Ti2FePtSb2 (Fdd2), As substituting for Sb, 1 in 8 / DFT-r2SCAN / calculated widest gap near the Fermi level: 1.008 eV / calculated gap between filled and empty levels: 1.008 eV
pyrite-type GeN2 (Pa-3), Ir substituting for Ge, 1 in 8 / optPBE-vdW / calculated widest gap near the Fermi level: 1.926 eV / calculated gap between filled and empty levels: 0.000 eV
CaMgS2O8 (P-3m1), Au substitutional on Mg, substituted fraction x = 1/6 / r2SCAN+rVV10 / calculated widest gap near the Fermi level: 3.864 eV / calculated gap between filled and empty levels: 0.000 eV
GeSe2 (I-42d), Sc substitutional on Ge, substituted fraction x = 1/10 / DFT-HSE06 / calculated widest gap near the Fermi level: 2.297 eV / calculated gap between filled and empty levels: 0.000 eV / net spin moment of the cell: 0.999 μB / largest spin moment on one atom: 0.087 μB; vs experiment: undoped GeSe2 (amorphous): optical gap = 2.24 eV (298 K, approximate)
MgLa2PtO6 (P21/c) / DD-RSH-CAM / calculated widest gap near the Fermi level: 5.282 eV / calculated gap between filled and empty levels: 5.282 eV
MgCdSe2 (P-4m2), Bi substitutional on Se, substituted fraction x = 1/16 / DFT-PBEsol / calculated widest gap near the Fermi level: 0.619 eV / calculated gap between filled and empty levels: 0.000 eV
Cs3KAu2P2 (Pm), neutral interstitial F, simulation box of 32 atoms / DFT-HSE06 / calculated widest gap near the Fermi level: 1.009 eV / calculated gap between filled and empty levels: 0.371 eV / net spin moment of the cell: 1 μB / largest spin moment on one atom: 0.228 μB
PoO2 (Fm-3m) / HLE16 / calculated widest gap near the Fermi level: 2.447 eV / calculated gap between filled and empty levels: 2.447 eV